gas-phase SiH2(OH) fragmentation yielding SiH2 and OH / ωB97M-V//ωB97X-D3(BJ) (remark: not checked against measurements) / BDE at 0 K: 4.12 eV
β-silicon nitride in P63/m, Va(N)-Ge(Si) associate, on the N site with 3 Si neighbours at a mean 1.74 Å, net spin 1 μB at charge -2 and 0 μB at charge -3, in a metastable form at charge -3 / HISS (remark: such values missed their lab check) / vertical emission energy for radiative electron capture at charge state -2: 0.10 eV / vertical absorption energy for exciting an electron from the defect at charge -3 to the conduction band: 2.28 eV / vertical optical emission energy, defect to valence band, charge -3 before capture: 4.34 eV / vertical excitation energy from the VBM to the defect level, initial charge state -2: 6.53 eV
MoI2* decomposition to MoI* + I* over Mo/N-terminated β-Mo2N(001) / RPBE//rev-vdW-DF2 (remark: this method puts whole depositions too far uphill; the program warned about an electronic state) / energy of reaction with all species adsorbed separately: 0.07 eV
amorphous phase of InGaZnO4 (270 K/ps quench), O atom (bonded to 1 In, 1 Ga and 1 Zn at 1.85 to 2.07 Å), defect-free, quenched sample 5 / LAK on r²SCAN geometries (remark: such values missed their lab check; a learned potential made the glass) / ¹⁷O NMR quadrupolar coupling parameter C_Q: 4.10 MHz
pristine tungsten (110) substrate, surface W atom (bonded to 10 W, and to N of the adsorbate; 0.1 Å above the adsorbate-free surface's top heavy atom; one of 4 alike) beside the adsorbed product of the step Ti(NMe2)4 → Ti(NMe2)3* + NMe2*, coverage 0.88 per nm² / r²SCAN on r²SCAN+rVV10 geometries (remark: the product may have lower forms) / ground-state partial charge on W from Bader analysis: 0.26 e / Bader charge on core-ionised W, counting the hole's positive charge: -0.32 e / range of initial-state W 4f7/2 core-level shifts among like atoms (max − min): 0.19 eV
anatase cell of 8 TiO2 units in which aluminum replaces 2 of the titanium atoms and 1 oxygen atom is missing, lowest arrangement found, (101) film at 0% biaxial strain, space group P-1 / r²SCAN+rVV10 (remark: not checked against measurements; the anatase cell is partly reconstructed; for one orientation of the dopants) / effective coordination number of Ti: 5.4 / maximum Ti displacement from the ideal position: 0.50 Å / maximum O displacement from the ideal position: 1.28 Å
amorphous 2:3:1 indium-gallium-zinc oxide, H atom (no metal; nearest O at 2.27 and 2.44 Å; H at 0.748 Å) at an O vacancy holding two H (charge +1; as H2; the missing O was bonded to 1 In, 2 Ga and 1 Zn; nearest metals Ga at 2.1 Å, Ga at 2.3 Å, In at 2.4 Å, Zn at 2.8 Å and Ga at 3.4 Å) / HSE06 on r²SCAN geometries (remark: a learned potential made the glass; this form is never the stable one in HSE06) / atomic s spin population ρs in the PAW sphere: 0.005 electrons
m-hafnia, Ir(i) defect, net spin 1 μB at charge +4 and 0 μB at charge +3 / HSE (remark: an unsure charge correction; such values missed their lab check) / full width at half maximum of the emission band at 0 K for electron capture at charge +4: 0.51 eV
an adlayer of CH2CHCH2 on Mo(321), 1.11 nm² cell / rev-vdW-DF2 / WF at 3.6 per nm²: 3.60 eV / average net Bader charge on each adsorbate at 3.6 nm^-2: -0.92 e / WF at 4.5 per nm²: 3.66 eV / average net Bader charge on each adsorbate at 4.5 nm^-2: -0.80 e / WF at 5.4 per nm²: 3.67 eV / average net Bader charge on each adsorbate at 5.4 nm^-2: -0.83 e
SrAg2Ge2 in I4/mmm / LAK (remark: not checked against measurements) / ballistic-limit conductance per cross-sectional area, current crossing the (001) plane: 0.519 ×10¹⁵ S/m² / ballistic-limit conductance per cross-sectional area, current crossing the (100) plane: 0.423 ×10¹⁵ S/m² / ballistic-limit conductance per cross-sectional area, current crossing the (110) plane: 0.429 ×10¹⁵ S/m² / ballistic-limit conductance per cross-sectional area, current crossing the (101) plane: 0.440 ×10¹⁵ S/m² / ballistic-limit conductance per cross-sectional area, current crossing the (111) plane: 0.433 ×10¹⁵ S/m² / mean ballistic G/A, averaged over all planes: 0.460 ×10¹⁵ S/m²
gaseous IrMeCl3, name: trichloro(methyl)iridium / PBE0-D3(BJ)//ωB97X-D3(BJ) (remark: not checked against measurements) / VIE: 9.16 eV / ionization energy (adiabatic): 8.78 eV / vertical EA: 2.88 eV
gas-phase reaction MoCl5 + Si(OCH3)(OSiH3)3 → Mo(OSi(OSiH3)3)Cl4 + CH3Cl, second reactant: a molecular model of a methoxy group; surface modeled: silica / PBE0-D3(BJ)//ωB97X-D3(BJ) (remark: not checked against measurements) / enthalpy change of the reaction at 298 K: -68.6 kJ mol⁻¹
a-Al2O3 (7.2 OH/nm²), reaction [C5H7O2]* + Mo(cht)(CO)3 → [C5H7O2]Mo(cht)(CO)2* + CO (Mo(cht)(CO)3 = tricarbonyl(cycloheptatriene)molybdenum) at a full inhibitor layer of acetylacetone (enol) (bound by Hacac + OH* → C5H7O2* + H2O; 3.6 per nm²), 1.11 nm² cell / rev-vdW-DF2//r²SCAN+rVV10 (remark: not checked against measurements; an unconfirmed saddle; one patch of a glass that a learned potential made; the slab has a lower form) / transition-state energy referenced to the reactants at infinite separation: 1.10 eV / barrier height measured from the adsorbed state: 1.70 eV
CHCCCH2CHC adsorbed on Ir(111) / rev-vdW-DF2 (remark: this method missed its lab check) / formation energy ΔEf with respect to gaseous CH4 and H2: 5.64 eV
MoP (molybdenum phosphide) in P-6m2, unsupported 2.39-nm-thick nanosheet with (0001) faces, made, 15 atomic layers, both faces Mo-terminated / PBEsol on rescaled r²SCAN geometries (remark: not checked against measurements) / per-atom excess energy E_exc vs. bulk (0 K, extra atoms vs. Mo metal): 0.260 eV/atom / surface energy per nominal area at 0 K (excess atoms referenced to Mo metal): 3.49 J/m2
an O vacancy holding one H in amorphous In-Ga-Zn oxide (In:Ga:Zn = 2:1:1), charge 0, with H bonded to Zn at 1.68 Å, Zn at 1.77 Å, In at 2.44 Å, and 2.59 Å from the nearest O / r²SCAN (remark: a learned potential made the glass) / net charge on H by Bader partitioning: -0.47 e
cubic boron nitride, F(N) defect, charge +2 / r²SCAN / isotropic on-site force constant of F: 9.6 eV/Å²
hexagonal gallium nitride, Mo(i) defect, net spin 2 μB at charge +2 and 1 μB at charge +1 / r²SCAN / ΔQ in the one-dimensional configuration coordinate diagram (+2/+1): 5.36 amu^½ Å / maximum atomic displacement between charge states +2 and +1: 0.45 Å
aqueous cleavage of the Si-C bond of Si(OH)3-CH2SiH3 (a cluster model of SiC or SiCO) by water (helped by NH3), 3 further explicit waters, etchant at 1 mol/L, associative path / r²SCAN-D4/SMD//B3LYP-D4 (remark: this method missed its lab check) / Gibbs free energy of the reactant complex relative to the separated reactants at 25 °C: 4.0 kJ mol⁻¹ / activation free energy ΔG‡ from the isolated reactants to TS1 at 25 °C (H transfer with formation of the Si-O bond): 56.4 kJ mol⁻¹ / free energy of the adduct intermediate relative to the isolated reactants at 25 °C: 52.9 kJ mol⁻¹ / G(TS2) − ΣG(isolated reactants) for Si–C bond breaking with H transfer at 25 °C: 126.2 kJ mol⁻¹ / Gibbs free energy of the product complex relative to the separated reactants at 25 °C: -77.2 kJ mol⁻¹
Si36F8O68 model of FSG (SiOF) containing 7 atom % F, reaction Si-O + NH3 → Si-NH2 + H-O of one molecule with one Si-O bond, at one 1.62 Å bond picked as typical, with the attacked Si bonded to 4 O, and the leaving O to 2 Si at an angle of 142° to the bond / r²SCAN on r²SCAN+rVV10 geometries (remark: barely checked against measurements; the glass is a bond-switching model; other bonds change too; probably about 0.2 eV too low, to judge by coupled cluster on molecules; includes the molecule's move from another atom, where it may react more easily) / barrier height from the molecule's lowest-energy configuration adjacent to the bond: 1.81 eV
amorphous SiO2, one triplet O2 molecule, at one cell's bottleneck, in a ring of 7 Si and 7 O atoms, centred 2.1 Å from the nearest atom of the undisturbed glass, closest contact O to O 2.59 Å / rev-vdW-DF2 on r²SCAN+rVV10 geometries (remark: not checked against measurements; a learned potential made the glass; the search can miss sites where the gas takes an electron or reacts) / gas permeation barrier, taken as the maximum insertion energy along the easiest path through the glass with respect to the free gas: 0.60 eV / activation energy for diffusion, from the most stable site to the top of the easiest path through the glass: 0.85 eV
gaseous HfCpMe2⁺, singlet, cation of: (cyclopentadienyl)dimethylhafnium / ωB97X-D3(BJ) / net atomic charge of hafnium in the Hirshfeld scheme: 0.95 e / Hirshfeld partial charge on the cyclopentadienyl (Cp) ligand: 0.25 e / net Hirshfeld charge of each methyl (CH3) ligand: -0.10 e
GaN (P63mc) with Si on 1.39% of the N sites (6.1×10²⁰ cm⁻³), periodic array of neutral dopants, at the undoped r2SCAN lattice, no spin-orbit coupling / LAK on r²SCAN geometries (remark: not checked against measurements; the valence band edge is ill-defined) / calculated mean energy of the second-lowest minority-spin impurity band in the gap (above the valence band edge): 1.01 eV / calculated bottom of the second-lowest minority-spin impurity band in the gap (above the valence band edge): 0.93 eV / calculated top of the second-lowest minority-spin impurity band in the gap (above the valence band edge): 1.07 eV / filling of the second-lowest minority-spin impurity band in the gap: 50 % / share on Si of the second-lowest minority-spin impurity band in the gap: 23 % / percentage of the second-lowest-energy minority-spin dopant-induced gap band residing on atoms next to silicon: 28 %
pristine Mo(110) against a methylated amorphous SiO2 model of SiOCH bearing 2.8 Si-CH3 and 1.4 OH groups per nm², initial uptake of bis(ethylcyclopentadienyl)ruthenium with no inhibitor, precursor at 10 Pa / transition-state theory on r²SCAN+rVV10 (no better than guessing on published processes) (remark: this method missed its lab check on sticking probabilities; first steps on ideal surfaces, not a film's selectivity; one patch of a glass that a learned potential made; the slab may have a lower form; this approach missed its lab check on selectivity; uptake on Mo(110) may be too high; uptake on SiOCH may be too high) / orders of magnitude by which uptake on Mo(110) is faster than on SiOCH at 250 °C: 18.6 / orders of magnitude by which uptake on Mo(110) is faster than on SiOCH at 350 °C: 15.6
pristine ruthenium (0001) substrate, surface Ru atom (bonded to H and 9 Ru; level with the adsorbate-free surface's top heavy atom; one of 4 alike) beside reacted H2Se (split into Se (on Ru) and 2 × H (on Ru)), coverage 0.99 per nm² / RPBE ΔSCF on r²SCAN+rVV10 geometries (remark: its lab check passed, but had no case like this; other products may be lower) / Fermi-referenced Ru 3d5/2 XPS binding energy calibrated to a single measured peak: 279.69 eV / Ru 3d5/2 BE shift from the substrate signal: -0.30 eV
polar orthorhombic (Pca21) Hf0.5Zr0.5O2 with Al on 6.25% of the cation sites and compensating vacancies on 1.56% of the O sites, (111) film at 0% biaxial strain, one quasi-random Hf15Zr15Al2O63 cell / r²SCAN+rVV10 / effective coordination number of O: 3.3 / average bond length of O: 2.113 Å
gas-phase dissociative electron attachment e⁻ + TiCl2(NMe2)2 → TiCl2(NMe2)⁻ + NMe2 / PBE0-D3(BJ)//ωB97X-D3(BJ) (remark: not checked against measurements) / thermochemical threshold Eth(0 K): 1.88 eV
the gas-phase ion-pair formation e⁻ + SnBrI3 → SnI3⁺ + Br⁻ + e⁻ / CCSD(T)//ωB97X-D3(BJ) (remark: not checked against measurements) / thermochemical threshold Eth(0 K): 7.25 eV
RuTi in Pm-3m, Co diffusion by exchange with a vacancy, on Ti's site, paired with a vacancy of Ti / PBEsol on r²SCAN geometries (remark: the same calculation in r2SCAN missed its lab check; an upper bound) / extrinsic diffusion activation energy (fixed vacancy concentration): 2.93 eV
the reaction NH* + O* → OH* + N* on Cu(111) / harmonic transition-state theory on RPBE//rev-vdW-DF2 / log10 of the forward rate constant in s⁻¹ at 200 °C, per site at unit coverages: -1.4 / log10 of the forward rate constant in s⁻¹ at 300 °C, per site at unit coverages: 1.1 / log10 of the forward rate constant in s⁻¹ at 400 °C, per site at unit coverages: 3.0 / log10 of the reverse reaction rate per site in s⁻¹ at unit coverages and 300 °C: 6.7
bare (100) face of TiN, bis(cyclopentadienyl)ruthenium adsorbed on a full inhibitor layer of butanal (bound by butanal → C4H7O* + ½ H2; 5.6 per nm²), less one molecule per cell,, 1.78 nm² cell / transition-state theory on r²SCAN+rVV10 (remark: not checked against measurements; with estimated vibrations) / Arrhenius activation energy of molecular desorption at 250 °C: 0.53 eV / log10 of the prefactor of molecular desorption in s⁻¹ at 250 °C: 16.3 / lg(k_des/s⁻¹), molecular desorption, T = 150 °C: 9.9 / lg(k_des/s⁻¹), molecular desorption, T = 250 °C: 11.1 / lg(k_des/s⁻¹), molecular desorption, T = 350 °C: 12.0
bare rutile SnO2(110), ordered monolayer of the thiol C4H10S (R-SH → RS* + H*, R = butyl, H* on a surface anion), 2.33 molecules per nm², 1 per cell / optB88-vdW on rev-vdW-DF2 geometries (remark: not checked against measurements; sensitive to the slab's thickness) / per-molecule reaction energy ΔEr (from the uncoated surface and gaseous reactant, ΔEr < 0 favorable): -2.44 eV